Crystal & Space group & Case & expt. & Theory & Remark & Result \\
\hline
TiMo$_{2}$NbSi$_{4}$ & Pmm2, No. 25 & - & - & PET-MAD-S 1.6 (machine-learned potential) & - & lowest optical phonon at the zone centre (negative if imaginary) 105.3 cm⁻¹ \\
MnP-type PtSi & - & under 3 GPa pressure & - & GGA-PBEsol & - & lowest optical phonon at the zone centre (negative if imaginary) 17.67 cm⁻¹ \\
Zn$_{2}$Ta$_{2}$O$_{7}$ & C2/m, No. 12 & - & - & GGA-PBE & - & lowest optical phonon at the zone centre (negative if imaginary) -66.14 cm⁻¹ \\
ilmenite CdSnO$_{3}$ & - & - & - & GGA-PBEsol & - & lowest optical phonon at the zone centre (negative if imaginary) 104.2 cm⁻¹ \\
Cs$_{2}$TiBrI$_{5}$ & I4mm, No. 107 & - & - & PET-OMAD-S (machine-learned potential) & - & lowest optical phonon at the zone centre (negative if imaginary) 17.91 cm⁻¹ \\
ordered CsI$_{0.5}$Br$_{0.5}$ & P4/mmm, No. 123 & - & - & PET-MAD-S 1.6 (machine-learned potential) & - & lowest optical phonon at the zone centre (negative if imaginary) 39.59 cm⁻¹ \\
cubic SrCl$_{2}$ & - & +1.5% [110]/[001] shear strain & unstrained SrCl2 (Fm-3m): refractive index 1.65 (at 589 nm); unstrained SrCl2 (fluorite, Fm-3m): electronic permittivity 2.7 (80 K) & GGA-PBE & - & lowest optical phonon at the zone centre (negative if imaginary) 123.5 cm⁻¹; mean electronic relative permittivity 2.884; long-wavelength refractive index (mean over directions) 1.698 \\
CsAu$_{3}$Se$_{2}$ & P$\bar{3}$m1, No. 164 & under biaxial strain of -2.25% in the (10$\bar{1}$0) plane, other dimensions fixed & - & r²SCAN & - & lowest optical phonon at the zone centre (negative if imaginary) 38.93 cm⁻¹ \\
ScInTe$_{3}$ & P3m1, No. 156 & - & - & PET-OMAD-S+D3(BJ) (machine-learned potential) & - & lowest optical phonon at the zone centre (negative if imaginary) 15.16 cm⁻¹ \\
TiCo & Pm$\bar{3}$m, No. 221 & under biaxial strain of -4.5% in the (001) plane, other dimensions fixed & - & PET-OMat-S (machine-learned potential) & not the ground state & lowest optical phonon at the zone centre (negative if imaginary) 259.4 cm⁻¹ \\
Mo2NbGe6 & C222 & - & - & PET-OMat-S (machine-learned potential) & - & lowest optical phonon at the zone centre (negative if imaginary) 114.4 cm⁻¹ \\
WPCl & - & ultrathin sheet, under an in-plane biaxial strain of +1% & - & GGA-PBEsol & - & lowest optical phonon at the zone centre (negative if imaginary) 218.5 cm⁻¹ \\
TiMoN$_{2}$ & P$\bar{3}$m1, No. 164 & under 5 GPa pressure & - & MACE-MPA-0 (machine-learned potential) & - & lowest optical phonon at the zone centre (negative if imaginary) 177.2 cm⁻¹ \\
SnSiO4 & Cmmm & +2.4% biaxial strain in the (001) plane, other dimensions held & - & DFT-LDA & - & lowest optical phonon at the zone centre (negative if imaginary) 128.7 cm⁻¹ \\
ordered Mg$_{0.5}$Cd$_{0.25}$Zn$_{0.25}$O & P4/mmm, No. 123 & (001) plane strained biaxially by -3% & - & DFT-LDA & - & lowest optical phonon at the zone centre (negative if imaginary) -60.63 cm⁻¹ \\
ordered TiVSi$_{1.5}$Ge$_{0.5}$ & Pm, No. 6 & - & - & MACE-MPA-0 (machine-learned potential) & - & lowest optical phonon at the zone centre (negative if imaginary) 126.3 cm⁻¹ \\
PbGeBr$_{6}$ & P312, No. 149 & - & - & r²SCAN+D3(BJ) & - & lowest optical phonon at the zone centre (negative if imaginary) -26.48 cm⁻¹ \\
Mg2Cd4S3Te3 & P3m1 & - & - & PET-OMat-S (machine-learned potential) & - & lowest optical phonon at the zone centre (negative if imaginary) 19.51 cm⁻¹ \\
ZnO & - & uniaxial strain ∥ [0001]: +2.4% & - & GGA-PBE & - & lowest optical phonon at the zone centre (negative if imaginary) 93.31 cm⁻¹ \\
1T-SnSe$_{2}$ & - & uniaxial strain ∥ [1$\bar{1}$00]: +1.5% & - & revPBE+D3(BJ) & - & lowest optical phonon at the zone centre (negative if imaginary) 135.8 cm⁻¹ \\
rock-salt InN & Fm$\bar{3}$m, No. 225 & (001) plane strained biaxially by -0.75% & - & GGA-PBEsol & - & lowest optical phonon at the zone centre (negative if imaginary) 246.1 cm⁻¹ \\
Mg$_{2}$ZnO$_{3}$ & P$\bar{3}$m1, No. 164 & -3.6% strain along the [0001] axis, no transverse cell relaxation & - & GGA-PBE & - & lowest optical phonon at the zone centre (negative if imaginary) 150.7 cm⁻¹; mean electronic relative permittivity 3.677; long-wavelength refractive index (mean over directions) 1.918 \\
YAlPb & Cmcm, No. 63 & - & - & SevenNet-l3i5 (machine-learned potential) & doubtful: it relaxed to a cell whose proportions differ from the given one's by over 8% & lowest optical phonon at the zone centre (negative if imaginary) 55.95 cm⁻¹ \\
ordered Mg$_{0.25}$Zn$_{0.75}$O & Amm2, No. 38 & -3.6% strain along the [010] axis, no transverse cell relaxation & - & GGA-PBEsol & - & lowest optical phonon at the zone centre (negative if imaginary) 78.47 cm⁻¹ \\
Sr$_{3}$PSb & Pmm2, No. 25 & - & - & PET-OMAD-S (machine-learned potential) & - & lowest optical phonon at the zone centre (negative if imaginary) 61.28 cm⁻¹ \\
TiTaWCo$_{9}$ & P3m1, No. 156 & - & - & PET-OMat-S (machine-learned potential) & - & lowest optical phonon at the zone centre (negative if imaginary) 100.4 cm⁻¹ \\
SrPbPCl & - & ultrathin sheet & - & GGA-PBEsol & - & lowest optical phonon at the zone centre (negative if imaginary) 66.60 cm⁻¹ \\
SrTiRu2Si2 & P4mm & - & - & MACE-MPA-0 (machine-learned potential) & - & lowest optical phonon at the zone centre (negative if imaginary) 86.73 cm⁻¹ \\
ordered Mg$_{0.5}$Zn$_{0.5}$Se & R3m, No. 160 & under 3 GPa pressure & - & GGA-PBEsol & - & lowest optical phonon at the zone centre (negative if imaginary) 46.84 cm⁻¹ \\
Pt$_{3}$TeO$_{6}$ & R3, No. 146 & - & - & PET-OMat-S (machine-learned potential) & - & lowest optical phonon at the zone centre (negative if imaginary) -42.50 cm⁻¹ \\
ordered Si$_{0.5}$Ge$_{0.5}$ & Cm, No. 8 & - & - & GGA-PBEsol & - & lowest optical phonon at the zone centre (negative if imaginary) 85.88 cm⁻¹ \\
C15 NaAu$_{2}$ & - & under biaxial strain of -1.5% in the (001) plane, other dimensions fixed & - & PET-MAD-S 1.6 (machine-learned potential) & - & lowest optical phonon at the zone centre (negative if imaginary) 62.83 cm⁻¹ \\